DFT (PBEsol) predicts that Au2FeLa3Ni (Cm) (remark: not the ground state) has a mean nearest-neighbour (NN) distance of nickel for a coordination number of 2 of 2.264 Å and a mean nearest-neighbour (NN) distance of iron for a coordination number of 2 of 2.264 Å.